Crystal & Symmetry & System & Functional & Remark & net spin moment [μ_B/atom] & experimental value \\
\hline
MnFe2Si & Fm-3m & -1.5% uniaxial strain along [001] & DFT (LDA) & - & 0.75 & unstrained MnFe2Si (L2_1, Fm-3m): saturation moment per atom = 0.583 μB \\
CdI2-type vanadium(II) iodide & - & -1.5% strain applied along the [1-100] axis & DD-RSH-CAM & - & 1.00 & - \\
Mn3Co intermetallic & Pm-3m & in the Mn3Ir lattice & hybrid DFT (HSE06) & - & 3.63 & - \\
La2CrMoO8 & C2 & +1% uniaxial strain along [001] & DFT (r2SCAN) & - & 0.17 & - \\
AuFe2Zn intermetallic & P4/mmm & - & MN12-SX & - & 1.40 & - \\
Cu2FeSiSe4 & Fmm2 & - & DFT-PBEsol & - & 0.00 & - \\
RhCu2 intermetallic & Fd-3m & - & DFT (r2SCAN) & - & 0.22 & - \\
GdY3Ir6Ga2 intermetallic & R3m & - & DFT (r2SCAN) & - & 0.59 & - \\
Sr2Fe2OS2H2 & I4/mmm & in the Sr2Fe2OS2F2 lattice & TM & - & 0.85 & - \\
Sr2AlFeO6 (strontium aluminum iron oxide) & Fm-3m & - & hybrid DFT (HSE06) & not the ground state & 0.30 & - \\
Co6ZnGaSn4 intermetallic & P6/mmm & - & AM05 & - & 0.27 & - \\
MoW2Co intermetallic & Ama2 & - & DFT-PBEsol & - & 0.30 & - \\
NiPtO3 (nickel platinum oxide) & R-3 & - & DFT (LDA) & - & 0.00 & - \\
dirubidium chromium tetrachloride & I4/mmm & - & HISS & - & 0.57 & - \\
TaIrTiAl intermetallic & F-43m & - & DFT (r2SCAN) & not the ground state & 0.74 & - \\
Sr2Mn2OTe2F2 & I4/mmm & uniaxially strained by -1.5% along [110], zero transverse strain & DFT (r2SCAN) & - & 0.00 & - \\
WCrSi2C4 & P3m1 & in the WMoSi2C4 lattice & DFT (r2SCAN) & - & 0.29 & - \\
MgMnPt2 intermetallic & Pmmm & +0.75% strain applied along the [110] axis & DFT-PBEsol & - & 0.00 & - \\
MnAgF6 (manganese silver fluoride) & R-3 & - & DFT-PBEsol & - & 0.25 & - \\
MoCoAl5 intermetallic & P4/mmm & - & optB86b-vdW & - & 0.10 & - \\
D019 WCo3 & P63/mmc & -1% uniaxial strain along [0001] & WC & - & 0.21 & - \\
LaMn2AlGaC & P4mm & - & hybrid DFT (HSE06) & - & 1.02 & - \\
RuCo2Ag intermetallic & P3m1 & - & PBEsol+SOC & - & 0.75 & - \\
MnSi2 & P6422 & - & revTPSS & - & 0.33 & - \\
VRuAgZn intermetallic & F-43m & in the VRuRhZn lattice & DFT (r2SCAN) & - & 0.39 & - \\
Hf4WCr & P4/mmm & - & DFT-PBEsol & - & 0.15 & - \\
Cu2CoSiSe4 & Fmm2 & - & DFT (r2SCAN) & - & 0.00 & - \\
rhombohedral bismuth iron oxide & R3c & -1% strain applied along the [0001] axis & DFT (r2SCAN) & - & 0.00 & BiFeO3 (perovskite): saturation moment per atom = 0.01 μB (in a saturating field, 5 K, weak ferromagnetism of canted antiferromagnet, epitaxial film, SQUID magnetometry) \\
SrNi2F6 (strontium nickel fluoride) & P-31m & - & r²SCAN+rVV10 & - & 0.44 & - \\
EuSc2O4I & P4/mmm & - & DFT-PBEsol & - & 0.75 & - \\
MnCo2Bi intermetallic & Immm & - & DFT (r2SCAN) & - & 1.51 & - \\
Gd3NiAg2 intermetallic & P4/mmm & - & DFT-PBEsol & - & 3.60 & - \\